GGA-PBEsol gives interstitial O hopping along the Σ5 (210)[001] symmetric tilt grain boundary in RuAl with the CsCl structure (remark: not checked against measurements) a segregation energy from the same defect in bulk RuAl (negative if bound) of -0.86 eV.
r2SCAN+rVV10 gives C2H6 adsorbed on Si(100)-(2×1), with one NH2 and one H on each dimer, and every NH2 on the same side of the row (coverage 0.85 per nm², intact) a deformation energy of the surface of 0.00 eV, a deformation energy of the adsorbate of 0.00 eV, an interaction energy of the deformed adsorbate and surface of -0.22 eV and a nonlocal dispersion term of the adsorption energy of -0.14 eV.
GGA-PBEsol predicts that Pt solute at the Ru(0001)∥bcc-Ta(110) CSL interface (one solute atom per 0.76 nm², matched at 6:5 surface cells, rotated by 19.5°, Ta strained by 0.2% and -1.8%) (remark: the same calculation in r2SCAN missed its lab check; an idealized interface, with no sites tried inside the Ta; the conductor would break within itself first) has a Rice-Wang change in the work of separation per solute atom (negative if embrittling) (solute on the Ru fracture surface) of -0.21 eV.
RPBE//rev-vdW-DF2 predicts that SiH3SiH2* on Cl-precovered Mo(321), 7.2 Cl nm⁻² (1.11 nm² cell) (remark: the same calculation in rev-vdW-DF2 missed its lab check on clean surfaces; the layer rearranges into a higher form than its reference, and a lower one may exist; an adsorbate has partly split; an adsorbed state may be short-lived) has a formation energy (against SiH4(g) and H2(g)) of -0.05 eV and a change in adsorption energy from the clean surface (positive if weaker) of 2.43 eV.